First-principles data

1. aqueous oxidation of the Ge-Ge bond of Ge(GeH3)(SiH3)(OH)-GeH3 (a cluster model of SiGe) by peracetic acid, +3 explicit H2O, 1 M etchant, 1-step oxidation: PBE0-D3(BJ)/SMD//B3LYP-D4 (remark: this method missed its lab check) Gibbs free energy of association of the separated reactants into the reactant complex at 25 °C 14.6 kJ/mol, Gibbs energy of the transition state relative to the separated reactants (3 Ge-O bonds form, Ge-Ge breaks and O-O breaks, 25 °C) 114.2 kJ/mol, Gibbs free energy of the product complex relative to the separated reactants at 25 °C -340.6 kJ/mol
2. bare Ru(0001) slab, reaction [C2H5O]* + Ru(dmbd)(CO)3 → [C2H5O]Ru(dmbd)(CO)2* + CO (Ru(dmbd)(CO)3 = tricarbonyl(2,3-dimethylbutadiene)ruthenium) at a full inhibitor layer of ethanol (bound by EtOH → C2H5O* + ½ H2; 5.7 per nm²), slab cell with a surface area of 1.57 nm²: optB88-vdW//r2SCAN+rVV10 (remark: not checked against measurements; other bonds change too; the separated products may be too high) net reaction energy with reactants and products at infinite separation 1.22 eV
3. aqueous-phase Si–O bond scission by H2O in the SiF3–OB(OH)2 cluster model of borosilicate glass, associative pathway in pure water, 3 extra explicit H2O: LC-ωPBE-D3(BJ)/SMD//B3LYP-D4 (remark: this method missed its lab check) Gibbs free energy of the product complex relative to the separated reactants at 25 °C -2.4 kJ/mol
4. Mo(321) with adsorbed BHF2: RPBE//rev-vdW-DF2 (remark: the same calculation in rev-vdW-DF2 missed its lab check) chemisorption or physisorption energy (negative if bound) -0.52 eV, formation energy referenced to gas-phase HF, BH3 and H2 -3.24 eV
5. breakdown of SiH3SiH2 already adsorbed on copper (111) into SiH3* and SiH2*: rev-vdW-DF2 (remark: not checked against measurements) energy change of the surface reaction, each species adsorbed on its own 0.03 eV
6. hydroxyl-terminated α-Al2O3(0001) (15.3 μ-OH/nm²), band of the symmetric Si-C stretch of CH3 bonded to Si (mixed with the skeletal bend at Si bonded to two C, N and O; one mode per cell) at the reacting site after the step O-H* + SiMe2(NMe2)2 → O-SiMe2(NMe2)* + HNMe2, A_cell = 1.4 nm²: rev-vdW-DF2 (remark: such values missed their lab check in r2SCAN+rVV10; the product may have lower forms) harmonic normal-mode frequency 663 cm⁻¹
7. gas-phase addition MoO2(acac)2 + H2 → Mo(acac)2(OH)2, acac: acetylacetonate: ωB97X-D3(BJ) (ωB97X-V for some structures) molar reaction entropy Δ_rS at T = 298 K and p = 1 bar -99.6 J/(mol K), ΔZPE of reaction 25.3 kJ/mol
8. amorphous In-Ga oxide (In:Ga = 1:1), H atom (of a hydroxyl; nearest O at 0.987 and 1.76 Å; its O has Ga at 1.87 Å (which has 4 O), Ga at 2.22 Å (4 O), In at 2.36 Å (6 O)) at interstitial H (charge -1; as a hydroxyl; nearest metals Ga at 2.4 Å, Ga at 2.5 Å, In at 2.7 Å, In at 2.7 Å and Ga at 2.7 Å): HSE06 on r2SCAN geometries (remark: such values missed their lab check, which had only other elements; a learned potential made the glass; metals trap two of the electrons, and in HSE06 such forms are almost never as stable as charge +1; includes a lasting rearrangement of the glass) ²H quadrupole coupling C_Q (eQV_zz/h) 0.230 MHz, quadrupolar asymmetry 0.02
9. CH3CH(ads) → CH3(ads) + CH(ads) on CoSi2(111) with Si termination: optB88-vdW//rev-vdW-DF2 (remark: the same calculation in rev-vdW-DF2 missed its lab check) reaction barrier measured from the adsorbed reactant 2.07 eV
10. reconstructed clean β-Si3N4(0001) surface after replacement of 2.0 N atoms per nm² with 3 F each, A = 1.50 nm² per surface cell: r2SCAN+rVV10 (remark: a rebuilt layer, which a real surface needn't reach) modification-induced vacuum level shift, measured against the potential deep inside the slab 0.74 eV
11. W(110) (clean surface), I atom (bonded to Hf, and to W of the surface; one of 2 alike) of intact adsorbed HfI4, at a coverage of 0.88/nm²: PBEsol ΔSCF on r2SCAN+rVV10 geometries (remark: its lab check passed, but had no case like this; partly dissociated, with a bond stretched by over 18%) I 3d5/2 BE (vs. E_F, one-point calibration to experiment) 619.99 eV
12. amorphous In-Ga-Zn-O (In:Ga:Zn = 3:1:1), O atom (bonded to 2 In and 1 Zn; 3.42 Å from the defect) at interstitial H (charge -1; as H on metal; nearest metals In at 1.9 Å, In at 2.1 Å, In at 2.9 Å, In at 3.2 Å and In at 3.7 Å): DFT-r2SCAN (remark: not checked against measurements; a learned potential made the glass; usually not the lowest form at this charge; includes a lasting rearrangement of the glass; without the cell's charged background, about 0.2 eV higher per unit of positive charge; with the core hole its sign may differ) initial-state O 1s core-level shift (CLS) from the mean O binding energy in the defect-free film -0.35 eV, O 1s binding energy shift in the initial-state approximation, relative to the same atom without the defect -0.05 eV
13. amorphous InGaZnO4 of low density (4.75 g/cm³), O atom (bonded to 2 Ga and 1 Zn at 1.86 to 1.91 Å), defect-free, quenched sample 3: LAK on r2SCAN geometries (remark: such values missed their lab check; a learned potential made the glass) C_Q(¹⁷O) 4.28 MHz
14. the gas-phase dissociative ionization e⁻ + Mo(CF3)F5 → MoF5⁺ + CF3 + 2 e⁻: r2SCAN-D4//ωB97X-D3(BJ) (remark: not checked against measurements) E_th (thermochemical, 0 K) 10.85 eV
15. gaseous Ta(CH2Ph)Cl4, name: (benzyl)tetrachlorotantalum: ωB97X-D3(BJ) zero point energy (ZPE) 3.416 eV
16. rutile O2Sn, point defect C_i: r2SCAN with HSE06 band edges + a hydrogenic model with r2SCAN's band mass (remark: a lower state may be missing; a charge may not be stable; the host's gap may be too narrow) (+/2+) double donor level above the valence band 2.75 eV, (+/2+) double donor level below the conduction band 0.10 eV
17. gas-phase ion-pair formation e⁻ + GaMe3(NHMe2) → GaMe3⁻ + HNMe2⁺ + e⁻: r2SCAN-D4//ωB97X-D3(BJ) (remark: not checked against measurements) E_th (thermochemical, 0 K) 8.86 eV
18. gaseous Zn(GeH3)Cl, name: chloro(germyl)zinc: ωB97M-V//ωB97X-D3(BJ) Zn-centred 4s character of the orbital holding the additional electron in the structurally relaxed anion 44 %, Ge-centred 4p character of the orbital holding the additional electron in the structurally relaxed anion 14 %, Ge-centred 4s character of the orbital holding the additional electron in the structurally relaxed anion 9 %, Cl-centred 3p character of the orbital holding the additional electron in the structurally relaxed anion 6 %, H-centred 1s character of the orbital holding the additional electron in the structurally relaxed anion 4 %, contribution from outside the free atoms' occupied shells to the extra electron's orbital in the optimised anion 22 %
19. the gas-phase abstraction AlH(CH3)2 + NH2 → AlH(CH2)(CH3) + NH3: CCSD(T)//ωB97X-D3(BJ) (remark: the same calculation in ωB97M-V missed its lab check on activation energies) ΔH‡(298 K) relative to separated reactants on the doublet surface -32.1 kJ/mol
20. gas-phase reaction Ru(dmbd)(CO)2 + SiH3NHSiH3 → RuH(N(SiH3)2)(dmbd)(CO)2, second reactant: a molecular model of an imide bridge; surface modeled: silicon nitride; dmbd: 2,3-dimethylbutadiene: PW6B95-D3(BJ)//ωB97X-D3(BJ) (remark: not checked against measurements) H(TS) − H(separated reactants) at 298 K on the singlet (S = 0) surface 60.2 kJ/mol
21. isolated slab with 6 metal-atom layers built from bulk P42/nmc HfO2 in the (110) orientation, orientation referred to a 3.6 Å × 3.6 Å × 5.2 Å cell, in-plane strain ε_xx = ε_yy = +1.5%, uncovered faces, symmetry kept fixed: r2SCAN+rVV10 (remark: not checked against measurements; keeps its phase only while its symmetry is held; the k-mesh can miss a band edge) energy from the valence band maximum to the vacuum level (average of both surfaces) 7.29 eV, mean electron affinity of the two faces 3.52 eV, computed band gap (counting any surface states) 3.76 eV
22. isolated AlN(10-10) slab of 5 cation planes built from the P6_3mc wurtzite phase, pristine surface: r2SCAN+rVV10 (remark: not checked against measurements) polar displacement at the film centre normalised to bulk, projected on the bulk polarisation direction 102 %, magnitude of the cation off-centring relative to the anions, parallel to the surface, at the centre of the film 0.600 Å, size of the out-of-plane polar shift between the cation and anion sublattices in the middle of the film 0.000 Å
23. Hdmap adsorbed on Al/Ni-terminated NiAl(110), Hdmap: 1-dimethylamino-2-propanol: r2SCAN+rVV10//rev-vdW-DF2 (remark: the same calculation in rev-vdW-DF2 missed its lab check) chemisorption or physisorption energy (negative if bound) -1.21 eV, ΔE_form (ref. CH4(g), H2O(g), NH3(g), H2(g)) 3.87 eV
24. orthorhombic Rh2Si (101) [No. 62], outer planes as cut: Si/Rh/Rh/Si at depths of 0.0/0.4/1.2/1.5 Å, axes: 5.5 × 3.9 × 7.4 Å: RPBE//rev-vdW-DF2 (remark: not checked against measurements) workfunction 4.44 eV
25. hydrogenated amorphous SiCN with 39 atomic percent hydrogen (simulated as Si36N22C28H54), reaction Si-CH3 + H2 → Si-H + CH4 of one molecule with one Si-CH3 bond, at one 1.88 Å bond picked as typical, with the attacked Si bonded to 4 C, and the leaving C to 3 H and 1 Si at angles of 107°, 113° and 115° to the bond, at the transition state: r2SCAN+rVV10 (remark: the glass is a bond-switching model; other bonds change too) imaginary frequency ω_i of the unstable mode in an otherwise rigid glass 1336 cm⁻¹, Si–C distance (attacked atom to leaving atom) 2.26 Å, Si(attacked)–H(attacking, from the molecule) distance 1.73 Å, H···H distance (attacking atom of the molecule to transferred atom) 1.06 Å, distance between the leaving C and the transferred H 1.40 Å
26. a 3-atom Au cluster on monolayer h-BN, lowest form found, unreacted with the surface: rev-vdW-DF2 (remark: the same calculation in r2SCAN+rVV10 missed its lab check) E_b/n relative to isolated adatoms (positive = attractive) 1.19 eV, single-atom removal energy, referenced to an isolated adatom on the surface 1.01 eV, energy per atom above the bulk-metal reference 1.80 eV, cohesive energy per atom of the adsorbed cluster, including its bonding to the surface, vs. free atoms (positive = bound) 1.57 eV
27. otherwise H-covered Si(001)-(2×1) with SB steps (rebonded), reaction SiH3Cl(g) → SiH2Cl* + H* (dissociative adsorption) at two neighbouring rebonded atoms at a step's foot (bare Si and bare Si), lateral cell area of 4.73 nm²: r2SCAN+rVV10 ΔE_ZPE of the intrinsic activation barrier (adsorbed state → TS) -0.03 eV, change in the transition-state energy on including ZPE, versus separated reactants -0.02 eV, change in the pre-reaction adsorption energy on including ZPE 0.01 eV, zero-point vibrational contribution to the energy of reaction, with the separated reactants as the zero of energy and the product as the final state 0.04 eV
28. α-cristobalite SiO2(101) with 4.9 single silanols per nm², reaction O-AlMe2* + H → O-AlMe(CH2)* + H2 (hydrogen abstraction by a radical; following O-H* + AlMe3 → O-AlMe2* + CH4; the grafted Al is bonded to one O and one OH of the surface), 1.63 nm² cell: r2SCAN+rVV10 d(H–H) at the TS (bond formed) 0.94 Å, TS bond length of the C–H bond that is cleaved 1.35 Å, lower bound on ν_imag at the transition state 991 cm⁻¹
29. B-Nb2O5 [C2/c], interstitial B: r2SCAN with HSE06 band edges + a polaron self-interaction correction (remark: a lower state may be missing; such peaks were too low in GaN) PL peak position for radiative hole capture by the +2 charge state 2.64 eV
30. reactant complex of the gas-phase abstraction Cu(acac)2 + H → Cu(CH3C(O)CHC(CH2)O)(acac) + H2, triplet; acac: acetylacetonate: ωB97X-D3(BJ) carbon–hydrogen distance for the bond that the reaction cleaves 1.10 Å, MBO of the C–H bond that breaks in the reaction 0.95, hydrogen–hydrogen distance for the bond formed by the reaction 3.52 Å, H–H Mayer bond order (bond formed in the reaction) 0.00
31. polar orthorhombic (Pca21) Hf0.5Zr0.5O2 with Mn on 3.12% of the cation sites and compensating vacancies on 1.56% of the O sites, stress-free, one quasi-random Zr16Hf15MnO63 cell: DFT-HSE06 (remark: not checked against measurements) polycrystalline bulk modulus in the Hill approximation 209 GPa, modulus of rigidity (Hill average) 106 GPa
32. amorphous SiO2 on amorphous InGaZnO4 (model 2), O atom (bonded to 1 W at 1.74 Å and 1 Ga at 2.01 Å with an angle of 140°; bonded to the added W; 6.1 Å into the amorphous InGaZnO4 from the interface) at W on Ga's site with added H (charge +4; 5.9 Å into the amorphous InGaZnO4 from the interface) in a stack: HSE06 ΔSCF (remark: atoms' shifts narrowly missed their lab check; one small model of the interface; includes a wider rearrangement of the stack) ΔE_B(O 1s) relative to the same atom in the defect-free system 1.24 eV